r2SCAN meta-GGA run on Cd1 O6 Pb1 Y2 (R3) (remark: without LO-TO splitting) finished: highest zone-center phonon frequency = 574 cm⁻¹
r2SCAN meta-GGA run on Mo5 V3 (P4/mmm), -1% biaxial strain in the (001) plane finished: density of states within about 0.2 eV of the Fermi level = 0.538 states/eV per atom, energy relative to the unstrained cell = 4.227 meV/atom, mean in-plane stress, positive in tension = -4.902 GPa
r2SCAN meta-GGA run on 3R-ScCuO2 finished: lowest optical phonon at the zone centre (negative if imaginary) = 133.4 cm⁻¹, mean lattice thermal conductivity at 300 K = 27.11 W/(m K), lattice thermal conductivity across the c axis at 300 K = 22.59 W/(m K), lattice thermal conductivity along the c axis at 300 K = 36.15 W/(m K), mean lattice thermal conductivity at 300 K with a single isotope of each element = 27.93 W/(m K)
GGA-PBEsol run on SbScO3 (R3m) finished: static dielectric constant = 13.0